Simulation summary

| Compound | Space group | Case | Functional | Remark | Result |
|---|---|---|---|---|---|
| amorphous phase of In-Ga-Zn-O with 1:4:1 cation stoichiometry | - | Zn atom (bonded to 5 O; 2.75 Å from the defect) at an O vacancy holding one H (charge -1; as H on metal; the missing O was bonded to 1 In, 2 Ga and 1 Zn; nearest metals Zn at 2.1 Å, In at 2.2 Å, Ga at 2.2 Å, Ga at 2.8 Å and Zn at 3.1 Å) | DFT (r2SCAN) | not checked against measurements; a learned potential made the glass; it may ionize in a larger cell; metals trap two of the electrons, and in HSE06 such forms are almost never as stable as charge +1; without the cell's charged background, about 0.2 eV higher per unit of positive charge; with the core hole its sign may differ | initial-state Zn 1s binding-energy shift (relative to its element's mean in the defect-free film) -0.28 eV; initial-state Zn 1s binding-energy shift (relative to the same atom without the defect) -0.37 eV |
| protolysis of Nb(N(CH3)2)5 by HCOOH in the gas phase, giving Nb(N(CH3)2)4(HCOO) and HN(CH3)2 | - | - | r2SCAN-D4//ωB97X-D3(BJ) | the same calculation in ωB97M-V missed its lab check on transition metals' reaction enthalpies | reaction enthalpy at 298 K -102.2 kJ/mol |
| gaseous Sn(CH3)3Cl | - | - | ωB97X-D3(BJ) | - | dipole moment 3.43 D |
| gallium zinc oxide (amorphous, 1 Ga per 5 Zn) | - | O atom (bonded to 1 Ga and 3 Zn; 2.76 Å from the defect) at interstitial H (charge -1; as a hydroxyl; nearest metals Zn at 2.3 Å, Zn at 2.3 Å, Ga at 2.4 Å, Zn at 2.4 Å and Zn at 2.6 Å) | DFT (r2SCAN) | not checked against measurements; a learned potential made the glass; it may ionize in a larger cell; metals trap two of the electrons, and in HSE06 such forms are almost never as stable as charge +1; without the cell's charged background, about 0.2 eV higher per unit of positive charge; with the core hole its sign may differ | initial-state O 1s binding-energy shift (relative to its element's mean in the defect-free film) 0.51 eV; initial-state O 1s binding-energy shift (relative to the same atom without the defect) -0.09 eV |
| hydroxylated α-Al2O3(0001) surface with 5.1 terminal and 5.1 bridging OH groups per nm² | - | surface Al atom (bonded to 4 O, and to O of the adsorbate; 1.5 Å below the adsorbate-free surface's top heavy atom) beside intact adsorbed acetylacetone (enol), surface coverage 0.73 nm⁻² | PBEsol ΔSCF on r2SCAN+rVV10 geometries | a bond of the surface opens | core-level Al 2p3/2 binding-energy shift (relative to the substrate's own line) 0.50 eV |
| otherwise clean AlSb(110) | - | reaction C2H5* + H* → C2H6(g) (recombinative desorption) at two top atoms that face each other across a trough (Al-C2H5 and Sb-H), 1.61 nm² cell | r2SCAN+rVV10 | - | zero-point correction to the activation barrier -0.06 eV; zero-point correction to the reaction energy (to the separated products) 0.10 eV |
| RhSi | Pnma | Ni migration by the interstitial mechanism, axes b < a < c | RPBE on r2SCAN geometries | not checked against measurements | migration barrier (along [010]) 1.51 eV; migration barrier (in all three dimensions) 2.34 eV; solution energy at the highest saddle (against bulk Ni) 2.74 eV |
| amorphous In-Zn oxide (In:Zn = 1:5) | - | O atom (bonded to 1 In and 3 Zn; 3.22 Å from the defect) at interstitial H (charge -1; as H on metal; nearest metals Zn at 1.6 Å, Zn at 1.6 Å, Zn at 2.6 Å, Zn at 2.7 Å and Zn at 2.9 Å) | HSE06 on r2SCAN geometries | such values missed their lab check; a learned potential made the glass; the structure isn't a minimum in HSE06; usually not the lowest form at this charge; includes a lasting rearrangement of the glass | quadrupole coupling C_Q of ¹⁷O -2.24 MHz |